First-principles data

W₃Ir (space group Pm3̄n)
functional: MACE-MPA-0 (machine-learned potential)
K_0: 402 GPa

Co₈NiPt (space group P3m1)
functional: EAM (force field)
K_0: 184 GPa

LiAg₂TaSe₄ (space group P4̄2m)
functional: DFT (PBEsol)
K_0: 18 GPa

Nb2CrFe3 (space group P63/mmc)
functional: PET-OMat-S (machine-learned potential)
K_0: 160 GPa

CsMg₃ZnSbAs₂ (space group Pmm2)
functional: PET-OMat-S (machine-learned potential)
K_0: 25 GPa

CrInF₆ (space group R3̄)
functional: MACE-MPA-0 (machine-learned potential)
K_0: 29 GPa

Ta₃Ti₅ (space group R32)
functional: MACE-MPA-0 (machine-learned potential)
K_0: 129 GPa

C₄Cl₃CoO₄Ge (space group R3), on the lattice of C4Cl3CoO4Si
functional: rVV10
K_0: 12 GPa

Sc2Mn3Fe (space group P63/mmc)
functional: SevenNet-l3i5 (machine-learned potential)
K_0: 144 GPa

U2Zr (space group P6/mmm)
functional: PET-MAD-S 1.6 (machine-learned potential)
K_0: 98 GPa

Zr4HfAlN6 (space group C2/m)
functional: DFT (PBEsol)
K_0: 160 GPa

Cu2MnGa (space group Fm-3m)
functional: r2SCAN meta-GGA
K_0: 127 GPa

Li₂HgSiSe₄ (space group Ama2)
functional: PET-OMAD-S (machine-learned potential)
K_0: 34 GPa

Pd₄AuIn (space group C2/m)
functional: PET-OMAD-S (machine-learned potential)
K_0: 167 GPa

BiSbSeTe₂ (space group R3m)
functional: PET-OMat-S+D3(BJ) (machine-learned potential)
K_0: 36 GPa

PuCo₃C (space group Pm3̄m)
functional: PET-OMat-S (machine-learned potential)
K_0: 195 GPa